Simulation summary

Within TASK, a Ga vacancy near the interface of HfO2 on GaAs(110) (3.3 Å into the GaAs from interface 2, the lower (110) face of GaAs against HfO2, at a site bonded to 4 As) (remark: one site in one model; a metastable level in HSE06; the defect moves or rebonds away from this site; the same calculation in HSE06 missed its lab check) is found to have a thermodynamic charge-state transition energy (+1/0) from the valence band top of GaAs of 0.52 eV.
Within HISS, a vacant oxygen site near the boundary between the Al2O3 overlayer and arsenic-terminated GaAs(001) (depth 4.7 Å into a-Al2O3 above interface 1, the upper GaAs(001) face with As termination, bonded to 2 Al) (remark: one site in one model; one charge is only metastable; a lower structure may be missing; the same calculation in HSE06 missed its lab check) is found to have a thermodynamic charge-state transition energy (+2/+1) from the valence band top of GaAs of -0.09 eV and a thermodynamic charge-state transition energy (+2/0) from the valence band top of GaAs of -0.44 eV.
a near-interface interstitial H atom in the pseudomorphic Al0.25Ga0.75As-on-GaAs(001) stack (5.6 Å into the Al0.25Ga0.75As from interface 1, bonded to 1 As + 1 Ga at charge +1, bonded to 1 Al at charge -1) was studied in TASK (remark: one site in one model; its depth differs with its charge; the same calculation in HSE06 missed its lab check), where its thermodynamic charge-state transition energy (+1/-1) from the valence band top of GaAs equals 0.61 eV.